Simulation summary

- wurtzite GaN (space group P63mc), Be on Ga's site next to interstitial F, charge -1, spin 1/2, about Cs symmetry, nucleus: Ga with 4 N at 1.96 to 1.97 Å, 2.46 Å from the atom with the most spin: DD-PBE0 on HSE06 geometries (remark: the isotropic part lacks core polarization) isotropic ⁶⁹Ga hyperfine coupling a -75.6 MHz, axial ⁶⁹Ga hyperfine coupling b (A∥ = a + 2b) 2.91 MHz